HSE06 run on Ga4BAs3Sb2 in Cm finished: calculated largest Eg near the Fermi energy = 0.946 eV, calculated E_LUMO − E_HOMO = 0.946 eV